Calculated properties

Compound & Symmetry & System & Method & Remark & Result \\
\hline
4H-SiC & - & Co interstitial, 4H polytype, charge -1, atom: Si with 4 C at 1.88 to 1.95 Å and 1 Co at 2.22 Å, 2.2 Å from the defect & r²SCAN ΔSCF & such values missed their lab check; the frozen core may make Si's shifts 10 to 20% too large & core-level Si 2p binding-energy shift (relative to the same site in the perfect crystal) -0.55 eV; core-level Si 2p binding-energy shift (relative to the mean over Si's sites in the perfect crystal) -0.53 eV; initial-state part of the Si 2p shift (relative to the same site in the perfect crystal) -0.42 eV; final-state (screening) part of the Si 2p shift (relative to the same site in the perfect crystal) -0.13 eV \\
SiO2 on (11-20) 4H-SiC & - & Si atom (bonded to 3 O at 1.62 to 1.63 Å and 1 Si at 2.35 Å; 1.3 Å from the defect's centre; 5.1 Å into the amorphous SiO2 from the interface) at an O vacancy (charge 0; 4.4 Å into the amorphous SiO2 from the interface) in a stack & r²SCAN ΔSCF on HSE06 geometries & atoms' shifts narrowly missed their lab check; one small model of the interface; the frozen core made Si's shifts 12% too large in test molecules & core-level Si 2p binding-energy shift (relative to the same atom without the defect) -0.54 eV \\
SiO2 on Si3N4 & - & Si atom (bonded to 3 N at 1.70 to 1.74 Å and 1 Br at 2.20 Å; bonded to the added Br; 2.0 Å into the amorphous Si3N4 from the interface) at a Si dangling bond (backed by three N) with added Br (charge 0; 2.6 Å into the amorphous Si3N4 from the interface) in a stack & r²SCAN ΔSCF on HSE06 geometries & atoms' shifts narrowly missed their lab check; one small model of the interface; the frozen core made Si's shifts 12% too large in test molecules & core-level Si 2p binding-energy shift (relative to the mean line inside the amorphous Si3N4 without the defect) 0.47 eV \\
amorphous SiO2 capped with amorphous Hf0.5Zr0.5O2 & - & Si atom (bonded to 3 O at 1.66 to 1.70 Å and 1 Zr at 2.88 Å; 1.4 Å from the defect's centre; 0.9 Å into the amorphous SiO2 from the interface) at an O vacancy (charge 0; 0.3 Å into the amorphous Hf0.5Zr0.5O2 from the interface) in a stack & HSE06 ΔSCF & atoms' shifts narrowly missed their lab check; one small model of the interface; the frozen core made Si's shifts 12% too large in test molecules & core-level Si 2p binding-energy shift (relative to the same atom without the defect) -1.39 eV \\
SiO2/strained-Si0.75Ge0.25(110) (in-plane lattice constant of Si) & - & Si atom (bonded to 3 O at 1.58 to 1.62 Å and 1 Cl at 2.00 Å; bonded to the added Cl; 4.2 Å into the amorphous SiO2 from the interface) at a Si dangling bond (backed by three O) with added Cl (charge 0; 4.6 Å into the amorphous SiO2 from the interface) in a stack & r²SCAN ΔSCF on HSE06 geometries & atoms' shifts narrowly missed their lab check; one small model of the interface; the frozen core made Si's shifts 12% too large in test molecules; includes this model's interface dipole & core-level Si 2p binding-energy shift (relative to the mean line inside the Si0.75Ge0.25 without the defect) 3.77 eV \\
monoclinic HfO2 & - & Si-W pair (Si_Hf–W_Hf), charge +2, atom: Si with 4 O at 1.64 to 1.72 Å, part of the defect & HSE06 ΔSCF on r²SCAN geometries & such values missed their lab check; the frozen core may make Si's shifts 10 to 20% too large & core-level Si 2p binding-energy shift (relative to Si on Hf's site at charge 0) 0.25 eV \\
SiO2 on Si(001) & - & Si atom (bonded to 1 P at 2.29 Å and 3 Si at 2.33 to 2.36 Å; bonded to the added P; 2.5 Å into the Si from the interface) at a Si dangling bond (backed by two Si and one O) with P in place of the Si (charge 0; 1.1 Å into the Si from the interface) in a stack & r²SCAN ΔSCF on HSE06 geometries & atoms' shifts narrowly missed their lab check; one small model of the interface; the frozen core made Si's shifts 12% too large in test molecules & core-level Si 2p binding-energy shift (relative to the mean line inside the Si without the defect) -0.02 eV \\
hexagonal La2O3 & #164 & Si-Zr pair (Si_La–Zr_La), charge +2, atom: Si with 4 O at 1.63 to 1.68 Å, part of the defect & r²SCAN ΔSCF & such values missed their lab check; the frozen core may make Si's shifts 10 to 20% too large & core-level Si 2p binding-energy shift (relative to Si on La's site at charge +1) 0.04 eV; initial-state part of the Si 2p shift (relative to Si on La's site at charge +1) 0.04 eV; final-state (screening) part of the Si 2p shift (relative to Si on La's site at charge +1) 0.00 eV \\
Si2N2O/Si(001) & - & Si atom (bonded to 1 O at 1.60 Å, 2 N at 1.72 to 1.76 Å and 1 Si at 2.59 Å; 1.4 Å from the defect's centre; 1.6 Å into the amorphous Si2N2O from the interface) at an O vacancy (charge 0; 2.8 Å into the amorphous Si2N2O from the interface) in a stack & r²SCAN ΔSCF on HSE06 geometries & atoms' shifts narrowly missed their lab check; one small model of the interface; the frozen core made Si's shifts 12% too large in test molecules & core-level Si 2p binding-energy shift (relative to the same atom without the defect) -0.53 eV \\
amorphous SiO2 on amorphous InGaZnO4 (model 2) & - & Si atom (bonded to 3 O at 1.63 to 1.64 Å and 1 N at 1.70 Å; bonded to the added N; 5.7 Å into the amorphous SiO2 from the other interface) at an O vacancy with added NH (charge 0; 6.3 Å into the amorphous SiO2 from the interface) in a stack & r²SCAN ΔSCF on HSE06 geometries & atoms' shifts narrowly missed their lab check; one small model of the interface; the frozen core made Si's shifts 12% too large in test molecules & core-level Si 2p binding-energy shift (relative to the same atom without the defect) -0.40 eV \\
(001) silicon with ZrO2 over an interlayer of SiO2 & - & Si atom (bonded to 1 H at 1.48 Å, 2 O at 1.62 to 1.63 Å and 1 Si at 2.38 Å; bonded to the added H; 0.2 Å into the amorphous SiO2 from the Si/SiO2 interface at the channel's upper face) at interstitial H (charge 0; spin moment 1 μB; 1.3 Å into the amorphous SiO2 from the Si/SiO2 interface at the channel's upper face) in a stack & PBEsol ΔSCF on HSE06 geometries & atoms' shifts narrowly missed their lab check; one small model of the interface; the mean of any spin-split line; the frozen core made Si's shifts 12% too large in test molecules & core-level Si 2p binding-energy shift (relative to the same atom without the defect) 0.22 eV \\
SiO2/strained-Si0.5Ge0.5(001) (in-plane lattice constant of Si) & - & Si atom (bonded to 3 O at 1.61 to 1.64 Å and 1 Si at 2.41 Å; 1.2 Å from the defect's centre; 3.3 Å into the amorphous SiO2 from the interface) at an O vacancy (charge 0; 2.7 Å into the amorphous SiO2 from the interface) in a stack & r²SCAN ΔSCF on HSE06 geometries & atoms' shifts narrowly missed their lab check; one small model of the interface; the alloy is an ordered stand-in; the frozen core made Si's shifts 12% too large in test molecules; includes this model's interface dipole & core-level Si 2p binding-energy shift (relative to the mean line inside the Si0.5Ge0.5 without the defect) 3.17 eV \\
Al2O3/Si(001) & - & Si atom (bonded to 2 O at 1.70 to 1.72 Å and 2 Si at 2.34 to 2.36 Å; 4.4 Å from the defect's centre; 0.6 Å into the Si from the interface) at interstitial H (charge +1; 1.5 Å into the amorphous Al2O3 from the interface) in a stack & r²SCAN ΔSCF on HSE06 geometries & atoms' shifts narrowly missed their lab check; one small model of the interface; the frozen core made Si's shifts 12% too large in test molecules & core-level Si 2p binding-energy shift (relative to the same atom without the defect) 0.27 eV \\
Si3N4 on the polar planes of Al0.25Ga0.75N & - & Si atom (bonded to 4 N at 1.66 to 1.76 Å; 3.4 Å from the defect's centre; 3.3 Å into the amorphous Si3N4 from the interface at the N face (000-1) of Al0.25Ga0.75N) at an N vacancy (charge -1; 4.0 Å into the amorphous Si3N4 from the interface at the N face (000-1) of Al0.25Ga0.75N) in a stack & r²SCAN ΔSCF on HSE06 geometries & atoms' shifts narrowly missed their lab check; one small model of the interface; a bond of the stack has broken; the frozen core made Si's shifts 12% too large in test molecules & core-level Si 2p binding-energy shift (relative to the same atom without the defect) -0.32 eV \\
HfO2/Si(001) & - & Si atom (bonded to 1 O at 1.70 Å and 2 Si at 2.41 to 2.43 Å; 3.9 Å from the defect's centre; 0.3 Å into the Si from the interface) at an O vacancy with added H (charge +1; 1.7 Å into the amorphous HfO2 from the interface) in a stack & r²SCAN ΔSCF on HSE06 geometries & atoms' shifts narrowly missed their lab check; one small model of the interface; atoms move off their sites; the passivant doesn't stay bonded at the defect; the frozen core made Si's shifts 12% too large in test molecules & core-level Si 2p binding-energy shift (relative to the same atom without the defect) -0.61 eV \\
HfO2/SiO2 on (001) Si0.75Ge0.25 coherently strained to silicon & - & Si atom (bonded to 1 H at 1.48 Å, 2 Si at 2.32 to 2.33 Å and 1 Ge at 2.38 Å; bonded to the added H; 1.6 Å into the Si0.75Ge0.25 from the Si0.75Ge0.25/SiO2 interface at the channel's upper face) at a Si vacancy with added 2 H (charge 0; 2.5 Å into the Si0.75Ge0.25 from the Si0.75Ge0.25/SiO2 interface at the channel's upper face) in a stack & r²SCAN ΔSCF on HSE06 geometries & atoms' shifts narrowly missed their lab check; one small model of the interface; the alloy is an ordered stand-in; the frozen core made Si's shifts 12% too large in test molecules & core-level Si 2p binding-energy shift (relative to the mean line inside the Si0.75Ge0.25 without the defect) -0.15 eV \\